First-principles data

According to r2SCAN, interstitial N next to interstitial N in wurtzite GaN (P63mc) (charge +2, Cs symmetry, local vibrational mode: the 7th highest of 8 found about its light atoms, shared by the defect's N and N, in a phonon gap) (remark: its lab check passed, but had no case like this; the defect has a further local mode, which wasn't calculated) has a mode frequency (harmonic) of 438 1/cm and a harmonic wavenumber ν̃ with both of the defect's nitrogen-14 atoms replaced by nitrogen-15 of 426 1/cm.
At the r2SCAN+rVV10 level, the band of the Ge-H stretch of GeH bonded to three Si (one mode per cell) at the reacting site before the step BH3(g) + H* → BH2* + H2(g) (at a surface Ge atom next to Si) on (2×1) phase of H-covered Si(001) (cell area 2.4 nm²) shows a mean length of the bonds involved in the stretch of 1.539 Å and a Cartesian interatomic force constant along the bond of 15.1 eV/Å².
According to ωB97M-V//ωB97X-D3(BJ), the gas-phase dissociation Ir(EtCp)(CO) → Ir(EtCp) + CO (remark: not checked against measurements; far from the other functionals; a ground state's spin is unsure) has a bond cleavage energy at 0 K of 2.79 eV.
At the HSE06 on r2SCAN geometries level, an O atom (bonded to 3 In and 1 Zn; 2.73 Å from the defect) at an O vacancy holding one H (charge +1; as H on metal; the missing O was bonded to 3 In and 1 Ga; nearest metals In at 2.1 Å, In at 2.2 Å, Ga at 2.3 Å, In at 2.3 Å and Ga at 3.3 Å) in non-crystalline InGaZnO4 (remark: such values missed their lab check; a learned potential made the glass) shows a C_Q (e²qQ/h) of ¹⁷O of 1.28 MHz.
At the PBEsol on r2SCAN geometries level, dissolved Hf in Mo (Im-3m) (remark: the same calculation in r2SCAN missed its lab check on differences between solutes) shows an equilibrium vacancy-mechanism diffusion activation energy Q, measured from its lowest-energy site of 4.22 eV.
According to PBEsol, a 4-atom Sn cluster on Cu(111) (unreacted with the surface) (remark: the same calculation in r2SCAN+rVV10 missed its lab check; a larger cell may hold a lower, longer shape) has an energy of the heaped or upright form less the flat-lying form of 1.07 eV.
At the HSE06 on r2SCAN+rVV10 geometries level, rs-GaN with 12.5 cation% Zn and 12.5 cation% Ti (unstressed, disorder represented by a single Ga36Zn6Ti6N48 quasirandom cell) (remark: this method missed its lab check) shows a calculated VBM–CBM gap (counting any defect levels) of 2.31 eV.
At the r2SCAN level, interstitial H in amorphous In-Ga-O with an In/Ga atomic ratio of 1/1 (remark: a learned potential made the glass; the activation energy is too high, to judge by measurements) shows a sample-to-sample standard deviation of the long-range migration barrier out of the deepest site, charge state +1 of 0.11 eV.